{"formula": "MgAl2O4", "sg": "I41/amd, no. 141", "case": "As_{O} center, 1/16 substitution", "xc": "r2SCAN", "lattice constant a [Å]": 5.810, "lattice constant c [Å]": 8.284, "mean distance from the doped site to its 4 nearest neighbours [Å]": 2.385, "change in volume per atom [%]": 6.077}
{"formula": "AgCu2SnSe4", "sg": "I-42m, no. 121", "case": "V_{Sn}⁰ center, 32 atoms/cell", "xc": "PBEsol", "density of states within about 0.4 eV of the Fermi level [states/eV per atom]": 0.599}
{"formula": "ordered In0.75Ga0.25P0.75Sb0.25", "sg": "Amm2, no. 38", "case": "(010)-oriented surface, 20.9 Å slab", "xc": "mBEEF", "ionization energy [eV]": 4.83}
{"formula": "ordered Cd0.8Zn0.2O", "sg": "R3m, no. 160", "xc": "GAM", "remark": "doubtful: it includes the strain energy of another functional's geometry", "formation energy [eV per atom]": -0.93}
{"formula": "Sc2CoSi2", "sg": "C2/m, no. 12", "xc": "LDA", "density of states within about 0.2 eV of the Fermi level [states/eV per atom]": 0.733}
{"formula": "LaScGeO5", "sg": "C2/c, no. 15", "case": "Ba_{La} center, 1/4 substitution", "xc": "r²SCAN+D3(BJ)", "net spin moment of the cell [μB]": 1, "largest spin moment on one atom [μB]": 0.748}
{"formula": "MgTiFe4", "sg": "F-43m", "case": "neutral Fe vacancy, 24-atom cell", "xc": "PBEsol", "remark": "doubtful", "density of states within about 0.4 eV of the Fermi level [states/eV per atom]": 0.954, "spin polarisation near the Fermi level [%]": -3.41, "net spin moment of the cell [μB]": 17.93, "largest spin moment on one atom [μB]": 1.584}
{"formula": "Hf2Zn2Ga", "sg": "P4/mbm, no. 127", "xc": "OFR2", "density of states within about 0.2 eV of the Fermi level [states/eV per atom]": 0.444}
{"formula": "Mn4InCo7Si4", "sg": "Immm, no. 71", "case": "closely spaced dopants", "xc": "PBEsol", "density of states within about 0.4 eV of the Fermi level [states/eV per atom]": 0.466, "spin polarisation near the Fermi level [%]": 10.09, "net spin moment of the cell [μB]": 40, "largest spin moment on one atom [μB]": 3.052}
{"formula": "ZrRuAl", "sg": "P31m", "xc": "HSE12", "density of states within about 0.4 eV of the Fermi level [states/eV per atom]": 0.507}
{"formula": "Cu3Sn", "sg": "P63/mmc", "case": "W substituting for Sn, 16.7% W", "xc": "r2SCAN", "lattice constant a [Å]": 5.438, "lattice constant c [Å]": 4.318, "mean distance from the doped site to its 12 nearest neighbours [Å]": 2.645, "change in volume per atom [%]": -1.592}
{"formula": "ordered Sn0.4375Si0.5625", "sg": "Cm, no. 8", "case": "B_{Si} center (site 3 of 9), 1/27 substitution", "xc": "PBEsol", "lattice constant a [Å]": 7.173, "lattice constant b [Å]": 4.143, "lattice constant c [Å]": 27.51, "mean distance from the doped site to its 4 nearest neighbours [Å]": 2.225, "change in volume per atom [%]": -1.934}
{"formula": "NbW3S8", "sg": "Pm, no. 6", "case": "nanosheet, 1 layer thick", "xc": "v2-sregTM", "work function [eV]": 5.85}
{"formula": "Sc6Ga2N", "sg": "Fm-3m, no. 225", "case": "(111)-oriented surface, 20.1 Å slab", "xc": "SOGGA", "work function [eV]": 3.78}
{"formula": "BaAl2S4", "sg": "I422", "case": "(100) surface, 7.7 Å film", "xc": "r2SCAN", "electron affinity [eV]": 2.61}
{"formula": "Ruddlesden–Popper Sr3V2O7", "sg": "I4/mmm, no. 139", "case": "Br_{O} center (site 2 of 3), 1/28 substitution", "xc": "r2SCAN", "remark": "doubtful: the cells may be in different spin or electronic states, so their differences needn't come from the stated change", "density of states within about 0.4 eV of the Fermi level [states/eV per atom]": 0.210}
{"formula": "TiF", "case": "Br substituting for F in a sheet, 1 in 18", "xc": "MVS", "density of states within about 0.4 eV of the Fermi level [states/eV per atom]": 0.420}
{"formula": "Ca4Al2N", "sg": "I41/amd, no. 141", "xc": "HSE06", "theoretical band gap [eV]": 0.00}
{"formula": "Zr4Ru", "sg": "I4/m, no. 87", "case": "(101)-oriented surface, 12.1 Å slab", "xc": "r²SCAN+SOC", "work function [eV]": 3.17}
{"formula": "Ca2FeN2", "sg": "C2/m, no. 12", "case": "(001)-oriented surface, 16.9 Å slab", "xc": "r2SCAN", "remark": "not the ground state", "ionization energy [eV]": 1.44}
{"formula": "ordered W0.25Mo0.75", "sg": "Fm-3m, no. 225", "case": "Fe_{Mo} center (next to 4 Mo and 4 W), 4.17% Fe doping", "xc": "BLYP", "remark": "doubtful: the moment doesn't fit the electron count, so bands are partly filled on this k-mesh", "net spin moment of the cell [μB]": 2.631, "largest spin moment on one atom [μB]": 2.367}
{"formula": "ZnGa4As4S", "sg": "R3m, no. 160", "case": "(11-20)-oriented surface, 6.0 Å slab", "xc": "r2SCAN", "surface energy [J/m²]": 0.71}
{"formula": "InGaNAs", "sg": "Pmc21, no. 26", "case": "(110)-oriented surface, 16.4 Å slab", "xc": "HISS+SOC", "ionization energy [eV]": 5.72}
{"formula": "BeP2", "sg": "P21/c, no. 14", "case": "(001)-oriented surface, 10.3 Å slab", "xc": "rSCAN", "electron affinity [eV]": 4.98}
{"formula": "TiPo", "sg": "P63/mmc", "case": "(11-20) surface, 7.4 Å film", "xc": "r2SCAN", "theoretical band gap [eV]": 0.00}
{"formula": "ScPtGa", "sg": "Pnma, no. 62", "case": "(010)-oriented surface, 6.5 Å slab", "xc": "r2SCAN", "density of states within about 0.2 eV of the Fermi level [states/eV per atom]": 0.585}
{"formula": "BaVF6", "sg": "R-3, no. 148", "case": "(11-20)-oriented surface, 7.4 Å slab", "xc": "HSE06", "magnetic moment [μB per atom]": 0.12}
{"formula": "Sc2Ga3AlN6", "sg": "C2/m, no. 12", "case": "(100)-oriented surface, 9.1 Å slab", "xc": "HISS+SOC", "electron affinity [eV]": 2.24}
{"formula": "K4BaU3O12", "sg": "Im-3m, no. 229", "case": "Nb_{U} center, 1/6 substitution", "xc": "HSE06", "theoretical widest gap near the Fermi level [eV]": 2.890, "theoretical gap between filled and empty levels [eV]": 0.000, "net spin moment of the cell [μB]": 1, "largest spin moment on one atom [μB]": 0.222}
{"formula": "ordered Mg0.8Zn0.2Se", "sg": "R3m, no. 160", "xc": "HSE06", "theoretical band gap [eV]": 3.01}
{"formula": "Pt4PdAu", "sg": "P4/mmm", "case": "(110) surface, 7.9 Å film", "xc": "r2SCAN", "density of states within about 0.2 eV of the Fermi level [states/eV per atom]": 1.545}
{"formula": "Nb3Ru", "sg": "Pm-3n", "case": "neutral Nb vacancy, 32-atom cell", "xc": "r2SCAN", "density of states within about 0.4 eV of the Fermi level [states/eV per atom]": 0.789}